DFT results

crystal; method; remark; σ(occupied KS H level) over sites, q = -1 [eV]
H at an interstitial site in amorphous In-Ga-Zn oxide (In:Ga:Zn = 3:1:2 at. ratio); r2SCAN meta-GGA; "a learned potential made the glass; probably too shallow; leaves out levels buried in the valence band"; 0.20
H at an interstitial site in amorphous In-Ga-Zn oxide (In:Ga:Zn = 2:3:1 at. ratio); r2SCAN meta-GGA; "a learned potential made the glass; probably too shallow; leaves out levels buried in the valence band"; 0.22
interstitial H in amorphous Ga-Zn oxide (Ga:Zn = 1:1); HSE06 (relaxed in HSE06); "a learned potential made the glass; probably too shallow; leaves out levels buried in the valence band"; 0.23
H at an interstitial site in amorphous In-Ga-Zn oxide (In:Ga:Zn = 1:4:1 at. ratio); HISS; "a learned potential made the glass; leaves out levels buried in the valence band"; 0.29
H at an interstitial site in amorphous In-Ga-Zn oxide (In:Ga:Zn = 5:1:3 at. ratio); DD-PBE0; "a learned potential made the glass; leaves out levels buried in the valence band"; 0.22
interstitial H in amorphous Ga-Zn oxide (Ga:Zn = 1:2); HSE06 hybrid DFT; "a learned potential made the glass; probably too shallow; leaves out levels buried in the valence band"; 0.26
H interstitial in amorphous In-Ga-O (In:Ga = 1:2); HSE06 hybrid DFT; "a learned potential made the glass; probably too shallow; leaves out levels buried in the valence band"; 0.18
H interstitial in amorphous In-Ga-O (In:Ga = 2:1); HSE06 hybrid DFT; "a learned potential made the glass; probably too shallow; leaves out levels buried in the valence band"; 0.17
interstitial H in amorphous In-Ga oxide (In:Ga = 1:5); HSE06 (relaxed in HSE06); "a learned potential made the glass; probably too shallow; leaves out levels buried in the valence band"; 0.21
H interstitial in amorphous In-Zn-O (In:Zn = 1:5); HSE06 (relaxed in HSE06); "a learned potential made the glass; probably too shallow; leaves out levels buried in the valence band"; 0.21
H interstitial in amorphous In-Ga-O (In:Ga = 1:1); HSE06 hybrid DFT; "a learned potential made the glass; probably too shallow; leaves out levels buried in the valence band"; 0.23
interstitial H in amorphous Ga-Zn oxide (Ga:Zn = 2:1); HSE06 hybrid DFT; "a learned potential made the glass; probably too shallow; leaves out levels buried in the valence band"; 0.29
H interstitial in amorphous In-Ga-O (In:Ga = 3:1); HSE06 (relaxed in HSE06); "a learned potential made the glass; probably too shallow; leaves out levels buried in the valence band; some of its traps are shallow in r2SCAN, and may ionise in a larger cell"; 0.23
H interstitial in amorphous Ga-Zn-O (Ga:Zn = 5:1); r2SCAN meta-GGA; "a learned potential made the glass; probably too shallow; leaves out levels buried in the valence band"; 0.17
interstitial H in amorphous InGaZnO4 (cooled at 270 K/ps); HSE06 hybrid DFT; "a learned potential made the glass; probably too shallow; leaves out levels buried in the valence band"; 0.21